Computed values

Si(111) with a monolayer of H (one on each outermost Si atom), etch step H2O2(g) → H2O (near the surface, with no covalent bond to it) + O (on a further Si), with the surface's Si-Si parted, and Si-H formed (the first reaction of H2O2 near the Si-Si back bond of (*Si)3Si(OH)), 1.15 nm² surface cell by r2SCAN+rVV10 (remark: its k-points omit Γ, so the gap may be too wide) -> position of the slab's highest filled level prior to reaction, with the vacuum level set to zero -4.98 eV, lowest unoccupied level of the slab relative to the vacuum level before reaction -3.56 eV